zinc-blende BP (No. 216), zinc-for-boron substitution | DD-RSH-CAM (remark: a charge may not be stable; this method missed its lab check) | (0/+) charge transition level above the VBM: 0.28 eV | (0/+) charge transition level below the CBM: 1.67 eV | (−/0) charge transition level above the VBM: 0.56 eV | (−/0) charge transition level below the CBM: 1.40 eV
NH₂ coadsorbed with EtCp on Ir(111) (EtCp preadsorbed at 1.2 nm⁻²), supercell area of 1.61 nm² | optB88-vdW//rev-vdW-DF2 (remark: the same calculation in rev-vdW-DF2 missed its lab check on clean surfaces; the clean surface's cell may differ in width) | adsorption energy relative to that on the clean surface (positive = destabilized): 0.20 eV
(Zn, Hf) co-doped layered hexagonal AlN with 8.33% Zn and 8.33% Hf on the cation sites, layers held flat, stress-free, Al₄₀Zn₄Hf₄N₄₈ SQS supercell, one configuration | HSE06 on r2SCAN+rVV10 geometries (remark: not checked against measurements) | VBM position with the wurtzite VBM as zero, anion-aligned: 0.68 eV | CBM offset from the wurtzite phase with alignment at the anions: 0.50 eV
a 5-layer stack of WS2 in AbA BcB AbA BaB AbA stacking, sites lettered from the bottom, anions in capitals | r2SCAN+rVV10 (remark: not checked against measurements) | vacuum-aligned VBM at Γ (upper-side vacuum): -5.307 eV | wavefunction weight on layer 1 from the bottom at the valence band edge Ev: 9 % | wavefunction weight on layer 2 from the bottom at the valence band edge Ev: 36 % | wavefunction weight on layer 3 from the bottom at the valence band edge Ev: 35 % | wavefunction weight on layer 4 from the bottom at the valence band edge Ev: 17 % | wavefunction weight on layer 5 from the bottom at the valence band edge Ev: 3 %
process Si(O)HBr(g) + e⁻ → SiHBr(g) + O⁺(g) + 2e⁻ | PBE0-D3(BJ)//ωB97X-D3(BJ) (remark: not checked against measurements) | 0 K thermochemical limit for the reaction: 19.70 eV
antiparallel BL SnSe₂ in the AbC AcB → AbC BaC sliding transition, +4% in-plane biaxial strain, sites labeled bottom to top, uppercase for anions and lowercase for cations | r2SCAN+rVV10 (remark: not checked against measurements) | theoretical shear strength for interlayer slip: 445 MPa | C11 (2D, monolayer): 48.9 N/m | C12 (2D, monolayer): 9.9 N/m
α-cristobalite SiO₂(101) with single silanols (one OH per surface Si) at 4.9 per nm², reaction Ge-O-H* + HfCl4 → Ge-O-HfCl3* + HCl (next cycle's ligand exchange; following O-H* + GeCl4 → O-GeCl3* + HCl and then O-GeCl3* + H2O → O-GeCl2(OH)* + HCl and then O-GeCl2(OH)* + H2O → O-GeCl(OH)2* + HCl and then O-GeCl(OH)2* + H2O → O-Ge(OH)3* + HCl; the grafted Ge is bonded to one O of the surface), 1.63 nm² supercell | HSE06-D3(BJ)//r2SCAN+rVV10 (remark: r2SCAN+rVV10 missed its lab check on barriers) | ΔE‡ (from the adsorbed state): 0.95 eV | ETS relative to separated reactants: -0.54 eV | activation energy of the reverse reaction starting from the adsorbed products: 0.25 eV | overall kinetic barrier for reaction and desorption (largest cumulative climb between any state and a later one): 1.15 eV
wurtzite ZnO with 8.33% Ca on the cation sublattice, (0001) thin film under +1% biaxial strain, one quasirandom Zn₄₄Ca₄O₄₈ supercell, monodomain state | DFT-LDA (remark: not checked against measurements) | stiffness tensor element c11: 207 GPa | stiffness tensor element c12: 130 GPa | stiffness tensor element c13: 116 GPa | stiffness tensor element c33: 180 GPa | stiffness tensor element c44: 39 GPa
V_O in amorphous In-Ga-Zn-O (In:Ga:Zn = 2:1:3 at. ratio), 162-atom cell, configuration 5 | HSE06 (relaxed in HSE06) + transition-state theory with r2SCAN prefactors (remark: a learned potential made the glass; not checked against measurements) | Ea(D) of the defect (q = +2, 100–400 °C): 1.42 eV | log10 of the diffusion pre-exponential factor D0 in cm²/s, charge state +2, 100 to 400 °C: -2.1
excess Al atom in non-crystalline SiO₂, EF − E_VBM = Eg/2 | HSE06 on r2SCAN geometries (remark: not checked against measurements; a learned potential made the glass) | most stable charge state: 1 e
amorphous InGaZnO₄, H atom (neighbours Ga at 1.65 Å (which has 4 O), In at 2.09 Å (5 O); nearest O at 2.52 and 2.52 Å) at an O vacancy holding one H (charge -1; as H on metal; the missing O was bonded to 3 In and 1 Ga; nearest metals Ga at 2.0 Å, Ga at 2.2 Å, In at 2.3 Å, In at 2.3 Å and In at 2.9 Å) | LAK on r2SCAN geometries (remark: such values missed their lab check, which had only other elements; a learned potential made the glass; metals trap two of the electrons, and in HSE06 such forms are almost never as stable as charge +1; includes a lasting rearrangement of the glass) | ²H NMR quadrupolar coupling parameter C_Q: 0.075 MHz | asymmetry ηQ of the quadrupole coupling tensor: 0.09
amorphous HfO2 with 6.7 OH per nm², reaction Hf(MeCp)2Me2 → Hf(MeCp)2Me* + Me* (Hf(MeCp)2Me2 = dimethylbis(methylcyclopentadienyl)hafnium), 1.19 nm² cell, gas at 10 Pa | transition-state theory on ωB97M-V//r2SCAN+rVV10 (remark: r2SCAN+rVV10 missed its lab check on sticking probabilities; a lower path may exist; crowded by its periodic images; one patch of a glass that a learned potential made; other bonds change too; the product can fall back, so it assumes a further step that takes 1 s; with estimated vibrations) | log10(net TOF / s⁻¹) at 150 °C, without competing reactions: -6.8 | log10(net TOF / s⁻¹) at 250 °C, without competing reactions: -4.3 | log10(net TOF / s⁻¹) at 350 °C, without competing reactions: -5.8 | log10(net TOF / s⁻¹) at 450 °C, without competing reactions: -7.2
Al₂O₃(0001) (α phase, clean surface), ordered monolayer of the phosphonic acid C12H11O3P (R-PO(OH)2 → RPO3H* + H*, R = biphenyl-4-yl, H* on a surface anion) | optB88-vdW on rev-vdW-DF2 geometries (remark: this kind of calculation missed its lab check; at one density or more, protons moved, so the layer isn't quite the equation's product; at one density or more, includes a rearrangement of the surface) | surface density that minimises the energy per adsorbed molecule (2.56, 3.41 and 5.11 compared): 2.56 molecules/nm²
anatase (TiO₂), vanadium-for-titanium substitution, ground-state configuration in each charge state | DFT (r2SCAN) (remark: the supercell may bias an open shell's anisotropy; not checked against measurements) | lowest principal elastic dipole moment at charge 0 (positive sign: defect expands the lattice): -3.2 eV | P2 (q = 0), elastic dipole tensor eigenvalue with P1 ≤ P2 ≤ P3 (positive for expansion): -1.1 eV | largest principal value of the elastic dipole tensor in charge state 0 (positive for lattice expansion): 0.4 eV
Ca–Nb pair (neutral atoms, isolated), lowest-energy electronic solution found, vs. two non-interacting atoms | scalar-relativistic ωB97M-V (remark: not checked against measurements) | interaction energy at a separation of 0.25 Å: 8724.8 eV | interaction energy at a separation of 0.3 Å: 5769.3 eV | interaction energy at a separation of 0.35 Å: 3999.3 eV | interaction energy at a separation of 0.4 Å: 2760.1 eV | interaction energy at a separation of 0.45 Å: 1971.0 eV | interaction energy at a separation of 0.5 Å: 1454.2 eV
wurtzite-structure AlN containing 16.7 at.% boron and 16.7 at.% yttrium relative to total cations, stress-free, Al₃₂B₈Y₈N₄₈ SQS supercell, one configuration | DFT (PBEsol) | low-frequency dielectric constant for E ⊥ c, clamped cell: 11.46 | ε33^S (static): 14.15
wurtzite AlN with 16.7% Gd on the cation sublattice, stress-free, Al₄₀Gd₈N₄₈ SQS supercell, one configuration | HSE06 on r2SCAN+rVV10 geometries (remark: this method missed its lab check; 4f levels left out) | calculated E_gap (counting any defect levels): 4.5 eV
Na–Ir pair (neutral atoms, isolated), lowest-energy electronic solution found, vs. two non-interacting atoms | scalar-relativistic PBE0 (remark: not checked against measurements; lacks spin-orbit coupling, which matters here) | interaction energy at a separation of 1.5 Å: 10.02 eV | interaction energy at a separation of 1.6 Å: 6.519 eV | interaction energy at a separation of 1.8 Å: 2.086 eV | interaction energy at a separation of 2 Å: -0.074 eV | interaction energy at a separation of 2.2 Å: -1.187 eV
a-ZrO₂, reaction Zr-O + H2 → Zr-H + H-O of one molecule with one Zr-O bond, 3 typical bonds, averaged | r2SCAN on r2SCAN+rVV10 geometries (remark: barely checked against measurements; a learned potential made the glass; probably about 0.2 eV too low, to judge by coupled cluster on molecules; the search is unsure in glasses with a metal; at some sites the attacked bond doesn't fully break) | energy of the transition state with respect to the separated reactants (free molecule and glass): 2.37 eV
adsorbate-free cubic-phase TaN(100) with structural distortion, Si atom (bonded to N of the surface) of reacted SiH4 (split into SiH2 (on N and Ta) and 2 × H (on Ta)), coverage = 0.65/nm2 | RPBE ΔSCF on r2SCAN+rVV10 geometries (remark: its lab check passed, but had no case like this; the thin slab distorts; the surface is metastable, as it has a lower form; the slab is probably too thin, so it may be 0.4 eV off; other products may be lower) | Si 2p3/2 BE (vs. EF, one-point calibration to experiment): 100.80 eV
a-WO₃ with 4.1 OH/nm² (W native oxide model), bis(ethylcyclopentadienyl)ruthenium adsorbed on a full inhibitor layer of acetic acid (bound by AcOH + OH* → C2H3O2* + H2O; 3.4 per nm²), A = 1.46 nm², P = 10 Pa | transition-state theory on rev-vdW-DF2//r2SCAN+rVV10 (remark: not checked against measurements; may be too low, as electrons probably enter the slab's coarsely sampled conduction band; one patch of a glass that a learned potential made; with estimated vibrations) | log10 of the equilibrium site occupancy (fraction of sites) by the intact molecule at 250 °C, neglecting reactions: -7.6
amorphous In-Zn-O with In:Zn = 2:1, O atom (bonded to 2 In and 2 Zn; 3.70 Å from the defect) at interstitial H (charge -1; as a hydroxyl; nearest metals Zn at 2.3 Å, Zn at 2.5 Å, In at 2.7 Å, In at 2.9 Å and In at 2.9 Å) | DFT (r2SCAN) (remark: not checked against measurements; a learned potential made the glass; it may ionize in a larger cell; metals trap two of the electrons, and in HSE06 such forms are almost never as stable as charge +1; includes a lasting rearrangement of the glass; without the cell's charged background, about 0.2 eV higher per unit of positive charge; with the core hole its sign may differ) | initial-state chemical shift of the O 1s binding energy from its mean in the defect-free film: -0.11 eV | change in the atom's initial-state O 1s binding energy on introducing the defect: -0.31 eV
decomposition of adsorbed SiH₂I₂ to adsorbed SiHI₂ and adsorbed H on silicon-terminated CoSi₂(111) with 16.1 preadsorbed silicon atoms per square nanometer, supercell area of 1.12 nm² | harmonic transition-state theory on RPBE//rev-vdW-DF2 | log10 of the reverse rate constant in s⁻¹ at 300 °C, per site at unit coverages: 2.0 | log10 of the reaction probability per gas-surface collision at 300 °C: -10.9
vapor-phase ligand metathesis of HfF₄ with SiH₂Cl₂ giving HfHF₃ and SiHCl₂F | PBE0-D3(BJ)//ωB97X-D3(BJ) (remark: not checked against measurements) | H(TS) − ΣH(isolated starting reactants) at 298 K for step 1 of 2 on the singlet path: 65.6 kJ mol⁻¹